Computed values

## KHg2SnBr8 (P-1)
r2SCAN+rVV10 results
formation energy: -0.80 eV atom⁻¹

## ZrNbCu2Ge4 (P4mm)
r2SCAN meta-GGA results
formation energy: -0.40 eV atom⁻¹

## MgPdIn2 (Cmcm)
r2SCAN meta-GGA results
formation energy: -0.44 eV atom⁻¹

## C15H17N3O2S (P-1)
r2SCAN+rVV10 results
formation energy: -0.09 eV atom⁻¹

## KNi2In9 (P6/mmm)
r2SCAN meta-GGA results
formation energy: -0.20 eV atom⁻¹

## NbFe2Ru (F-43m)
r2SCAN meta-GGA results
formation energy: -0.09 eV atom⁻¹

## BaAu9In2 (R-3m)
r2SCAN meta-GGA results
formation energy: -0.28 eV atom⁻¹

## Sc4RuPd2In (R-3m)
r2SCAN meta-GGA results
formation energy: -0.74 eV atom⁻¹